First-principles data

SnSi4C2Ge3 (Cm) / LDA / density of states within about 0.4 eV of the Fermi level: 0.061 states/eV per atom
PtPdGeSi (Pmn21), Bi substituting for Si, 25% Bi / WC / density of states within about 0.4 eV of the Fermi level: 0.332 states/eV per atom
ZrTiSe2Te2, I substituting for Se (next to 2 Ti and 1 Zr) in a sheet, 8.33% I / LDA (remark: doubtful) / density of states within about 0.4 eV of the Fermi level: 0.375 states/eV per atom
hexagonal tantalum niobium nitride (TaNb2N3) (P-6m2) / PBE (remark: doubtful: the average over energy may be far from the value at the Fermi level itself, and can even change the other way) / density of states within about 0.4 eV of the Fermi level: 0.105 states/eV per atom